{"formula": "GeSc₂TiO₆", "sg": "R3, rhombohedral", "xc": "LDA", "remark": "doubtful", "electron effective mass [m_e]": 2.41}